First-principles data

Al4Ni2CoIr(100) surface (I4mm, No. 107), 10.0 Å thin film
functional: vdW-DF-cx
density of states within about 0.2 eV of the Fermi level: 0.511 states/eV per atom

Ba5Zn4Ga (P4/mmm)
functional: HSE06
density of states within about 0.2 eV of the Fermi level: 0.591 states/eV per atom

CoSrSi (P4/nmm, No. 129)
functional: PBEsol
density of states within about 0.2 eV of the Fermi level: 0.578 states/eV per atom
shear modulus (Hill average): 31.29 GPa
Young's modulus (Hill average): 74.88 GPa
elastic constant C11: 127.9 GPa
elastic constant C12: 29.54 GPa
elastic constant C13: 20.64 GPa

Ru5W, (10-10) slab, ~8 Å slab cut parallel to {11-20} of the hexagonal parent structure, with Ir occupying the outermost Ru sites
functional: PBEsol
density of states within about 0.2 eV of the Fermi level: 1.090 states/eV per atom

NiRhTi2Sb2(11-20) surface (R3m, No. 160), 6.3 Å thin film
functional: PBEsol
density of states within about 0.2 eV of the Fermi level: 0.687 states/eV per atom

Al3IrMg2(10-10) surface (P6_3/mmc, No. 194), 9.1 Å thin film
functional: r2SCAN
density of states within about 0.2 eV of the Fermi level: 0.396 states/eV per atom

Ru4CuAl5 (P4/m), (110) surface, 9.3 Å film
functional: vdW-DF2
density of states within about 0.2 eV of the Fermi level: 0.652 states/eV per atom

La2Mg5Ca (I4/mmm, No. 139)
functional: HSE12
density of states within about 0.2 eV of the Fermi level: 0.477 states/eV per atom

Al2NiTa, (110) slab, thickness: approx. 8 Å, indexing: ordered cell
functional: HSE06
density of states within about 0.2 eV of the Fermi level: 0.384 states/eV per atom

PdCo2Fe3 (P4/mmm, No. 123)
functional: PBEsol+SOC
density of states within about 0.2 eV of the Fermi level: 0.700 states/eV per atom
largest spin moment on one atom: 2.807 μB
largest orbital moment on one atom, in size: 0.066 μB

Sn3PtIr2La3(10-10) surface (P-62m, No. 189), 6.5 Å thin film
functional: v2-sregTM
density of states within about 0.2 eV of the Fermi level: 0.645 states/eV per atom

Hf4C2AsSe (P-6m2, No. 187)
functional: rVV10
density of states within about 0.2 eV of the Fermi level: 0.334 states/eV per atom

Cu2Hf (I4/mmm, No. 139)
functional: PBEsol
density of states within about 0.2 eV of the Fermi level: 0.486 states/eV per atom
mean Fermi velocity: 2.857 10⁵ m/s

AuHf4C2P(11-20) surface (P-6m2, No. 187), 6.6 Å thin film
functional: r2SCAN
density of states within about 0.2 eV of the Fermi level: 0.469 states/eV per atom

Y3PTe2 (P-3m1, No. 164)
functional: r2SCAN+SOC
density of states within about 0.2 eV of the Fermi level: 0.437 states/eV per atom

Al5RhRu4 (P4/m, No. 83)
functional: HISS
density of states within about 0.2 eV of the Fermi level: 0.371 states/eV per atom

Ga2CuAuLa(110) surface (P4/nmm, No. 129), 6.5 Å thin film
functional: r2SCAN
density of states within about 0.2 eV of the Fermi level: 0.813 states/eV per atom

Sn2PdMg2(001) surface (I4_1/amd, No. 141), 4.9 Å thin film
functional: HISS
remark: doubtful
density of states within about 0.2 eV of the Fermi level: 0.467 states/eV per atom

RbO2F2 (C2/m), (100) surface, 6.7 Å film
functional: LDA
density of states within about 0.2 eV of the Fermi level: 0.238 states/eV per atom

CoZr2Sc(001) surface (Pnma, No. 62), 8.5 Å thin film
functional: r2SCAN
density of states within about 0.2 eV of the Fermi level: 1.317 states/eV per atom

LuPo (Fm-3m, No. 225)
functional: OFR2
density of states within about 0.2 eV of the Fermi level: 0.708 states/eV per atom
mean Fermi velocity: 6.638 10⁵ m/s

V2PdTe6 (C2/m, No. 12)
functional: HSE06+D3(BJ)
density of states within about 0.2 eV of the Fermi level: 0.324 states/eV per atom
spin polarisation near the Fermi level: 16.47 %
largest spin moment on one atom: 2.063 μB

La2CoPtGe4 (Amm2), (010) surface, 8.6 Å film
functional: HSE06
density of states within about 0.2 eV of the Fermi level: 0.426 states/eV per atom

TiSnS3Se (Imm2), (110) surface, 5.0 Å film
functional: PBEsol
density of states within about 0.2 eV of the Fermi level: 0.262 states/eV per atom

Zn5NbHf4(101) surface (P4/mmm, No. 123), 9.8 Å thin film
functional: HSE06
density of states within about 0.2 eV of the Fermi level: 0.612 states/eV per atom

Sn2V(0001) surface (P6_222, No. 180), 4.9 Å thin film
functional: r2SCAN
remark: doubtful
density of states within about 0.2 eV of the Fermi level: 0.707 states/eV per atom

Au2Ni(110) surface (I4/mmm, No. 139), 10.0 Å thin film
functional: HSE06
density of states within about 0.2 eV of the Fermi level: 0.474 states/eV per atom

YZnSn2 (P4/nmm)
functional: optB88-vdW
density of states within about 0.2 eV of the Fermi level: 0.411 states/eV per atom

FeCo5 (P4/mmm), (110) surface, 5.2 Å film
functional: r2SCAN
density of states within about 0.2 eV of the Fermi level: 0.718 states/eV per atom
spin polarisation near the Fermi level: -60.70 %
largest spin moment on one atom: 3.043 μB

IrSc2Mg (P4/mmm, No. 123)
functional: HSE03
density of states within about 0.2 eV of the Fermi level: 0.453 states/eV per atom

ZnZr4Mg(110) surface (P4/mmm, No. 123), 8.9 Å thin film
functional: SCAN+rVV10
density of states within about 0.2 eV of the Fermi level: 1.286 states/eV per atom

Hf2Se3Te (Pm, No. 6), ultrathin sheet, 1-layer
functional: LDA
density of states within about 0.2 eV of the Fermi level: 0.132 states/eV per atom